Relaxed structures from a DFT study of an extra F atom in amorphous Ru80P20

They can include metastable forms, forms that only their symmetry keeps from distorting, and reference structures, such as a clean host or a free molecule. Many lattices were held, and may come from another functional. Learned potentials proposed many of the starting structures, and made any amorphous part.

A cell of the glass after its guest was taken out (20 P and 80 Ru atoms), relaxed in r2SCAN:
100
Lattice="11.131 -0.2827 -0.0739 -0.2838 11.0892 -0.14 -0.073 -0.1386 11.0361" pbc="T T T"
Ru 5.189 2.198 -0.016
Ru 5.316 10.578 -0.015
Ru 1.681 0.244 0.078
Ru 2.213 4.909 0.088
Ru 10.835 5.739 0.118
Ru 10.21 0.559 0.177
Ru 2.141 7.731 0.202
Ru 10.824 8.727 0.334
Ru 6.901 6.539 0.446
P 3.175 9.927 0.464
Ru 4.818 8.051 0.848
Ru 7.676 0.698 1.05
Ru 9.367 2.807 1.135
Ru 5.278 4.631 1.13
Ru 7.189 9.112 1.196
Ru 0.914 2.917 1.589
Ru 3.767 0.982 1.737
Ru 9.031 6.871 1.815
Ru 7.718 4.608 1.853
P 1.186 5.202 2.083
P 0.673 0.495 2.166
Ru 1.748 9.64 2.177
Ru 6.078 2.423 2.344
P 4.325 6.356 2.314
Ru 9.359 10.505 2.291
Ru 0.498 7.43 2.39
Ru 3.416 3.614 2.652
Ru 10.186 4.514 2.901
Ru 6.467 7.216 2.893
Ru 5.264 10.703 2.883
P 8.186 1.048 3.23
P 9.956 8.474 3.187
Ru 3.903 8.511 3.329
Ru 10.43 1.838 3.528
Ru 2.035 1.605 3.66
Ru 5.944 4.668 3.719
Ru 2.468 6.135 3.731
Ru 7.437 9.505 3.745
Ru 4.509 1.752 4.141
Ru 8.056 3.167 4.071
Ru 1.188 3.84 4.242
Ru 8.438 5.863 4.223
Ru 0.241 10.54 4.233
Ru 3.08 10.606 4.432
Ru 1.578 8.443 4.599
P 3.786 4.429 4.776
Ru -0.125 6.522 4.805
Ru 4.758 6.697 4.97
Ru 6.885 0.61 5.052
P 7.204 7.742 5.139
Ru 9.478 -0.048 5.338
Ru 9.625 8.412 5.414
Ru 5.239 9.495 5.37
Ru 10.174 3.983 5.608
Ru 0.419 1.807 5.911
Ru 5.672 3.141 5.955
Ru 2.988 2.885 6.193
P 2.85 7.351 6.16
P 7.856 3.83 6.258
Ru 1.708 5.363 6.335
Ru 6.68 5.809 6.349
P 2.284 0.564 6.48
Ru 4.645 0.731 6.586
Ru 9.342 6.238 6.761
Ru 0.101 10.339 6.833
P 7.619 10.582 6.804
Ru 0.537 7.748 6.989
Ru 2.829 9.575 6.991
Ru 4.192 5.039 7.252
Ru 7.588 8.325 7.337
Ru 4.857 7.593 7.431
Ru 7.07 1.674 7.502
Ru 9.689 0.948 7.74
P 0.067 3.221 7.681
Ru 9.042 3.545 8.147
Ru 5.608 10.161 8.053
Ru 4.707 2.685 8.351
Ru -0.051 5.578 8.447
Ru 2.08 3.946 8.509
Ru 1.302 1.285 8.612
P 6.45 5.961 8.593
Ru 2.444 6.651 8.554
Ru 9.94 8.459 8.61
Ru 1.36 9.428 9.103
P 10.49 10.64 9.081
Ru 3.704 0.272 9.223
Ru 8.574 6.295 9.429
Ru 8.008 10.261 9.392
P 6.242 0.931 9.498
Ru 3.836 8.759 9.479
P 0.407 7.396 9.683
Ru 6.376 8.121 9.655
Ru 8.31 1.795 9.917
Ru 4.551 6.17 9.927
Ru 6.75 4.159 10.02
P 4.114 3.973 10.099
Ru -0.006 3.295 10.205
P 9.025 4.197 10.453
Ru 2.54 2.296 10.599
P 8.592 8.319 10.627

A cell of the glass with one added F atom (1 F, 20 P and 80 Ru atoms), relaxed in r2SCAN:
101
Lattice="11.131 -0.2827 -0.0739 -0.2838 11.0892 -0.14 -0.073 -0.1386 11.0361" pbc="T T T"
Ru 5.244 10.473 0.039
Ru 1.517 0.287 0.064
Ru 9.973 0.312 0.143
Ru 5.25 2.145 0.052
Ru 2.284 7.852 0.188
Ru 2.472 5.061 0.315
P 3.05 10.051 0.294
Ru 7.262 6.646 0.424
Ru 10.794 8.645 0.373
Ru 9.876 5.954 0.463
Ru 5.004 7.96 0.777
Ru 7.51 0.697 1.143
Ru 9.281 2.637 1.188
Ru 5.242 5.043 1.184
Ru 7.232 9.188 1.177
Ru 0.716 2.673 1.459
Ru 3.657 0.951 1.817
Ru 7.772 4.647 1.829
P 3.497 6.561 1.769
P 0.784 0.57 2.25
Ru 0.547 7.079 2.233
Ru 1.762 9.652 2.172
Ru 6.05 2.597 2.326
P 1.366 4.768 2.298
Ru 8.983 7.373 2.32
Ru 9.45 10.579 2.369
Ru 3.599 3.673 2.694
Ru 10.262 4.398 2.824
Ru 6.425 7.187 2.838
Ru 5.298 10.755 2.862
P 10.698 8.651 3.041
Ru 4 8.507 3.233
P 8.166 0.999 3.284
Ru 10.406 1.871 3.633
Ru 7.456 9.494 3.727
Ru 2.101 1.714 3.789
Ru 5.966 4.747 3.752
Ru 2.539 6.112 3.835
Ru 8.027 3.146 4.044
Ru 4.584 1.777 4.165
Ru 8.51 5.768 4.251
Ru 3.132 10.607 4.337
Ru 0.371 10.697 4.304
Ru 1.181 3.908 4.417
Ru 1.674 8.452 4.574
Ru -0.017 6.438 4.721
P 3.883 4.443 4.852
Ru 4.818 6.759 4.931
P 7.344 7.665 5.02
Ru 6.899 0.608 5.11
Ru 9.711 8.446 5.16
Ru 9.501 -0.037 5.343
Ru 5.272 9.506 5.288
Ru 10.151 4.019 5.615
Ru 0.351 1.91 6.029
Ru 5.689 3.145 5.995
P 2.851 7.291 6.168
Ru 2.985 2.868 6.263
P 7.873 3.767 6.265
Ru 6.749 5.787 6.329
P 2.244 0.56 6.35
Ru 1.66 5.315 6.428
Ru 4.644 0.737 6.577
Ru 9.398 6.382 6.626
Ru 0.564 7.792 6.916
Ru 2.813 9.578 6.949
Ru 0.069 10.331 6.851
P 7.719 10.624 6.851
Ru 4.202 5.053 7.225
Ru 7.618 8.34 7.215
Ru 4.917 7.663 7.327
Ru 7.054 1.655 7.555
Ru 9.711 0.952 7.839
P 0.174 3.354 7.835
Ru 5.634 10.128 7.917
Ru 9.057 3.522 8.2
Ru 4.665 2.695 8.406
Ru -0.122 5.745 8.373
Ru 1.429 1.298 8.531
P 6.282 5.897 8.529
Ru 2.397 6.728 8.539
Ru 9.947 8.406 8.623
Ru 2.248 4.024 8.655
Ru 8.464 6.19 9.11
Ru 1.362 9.383 9.063
P 10.605 10.619 9.086
Ru 3.72 0.232 9.243
Ru 7.977 10.172 9.32
Ru 3.864 8.762 9.375
P 6.088 0.833 9.458
Ru 6.356 8.097 9.522
P 0.402 7.366 9.849
Ru 4.494 6.166 9.887
Ru 8.164 1.713 9.965
Ru 6.634 4.175 10.007
Ru 10.778 2.39 10.078
P 4.188 3.92 10.306
P 8.843 4.016 10.483
P 8.59 8.209 10.542
Ru 2.551 2.315 10.631
F 0.37 4.844 10.669
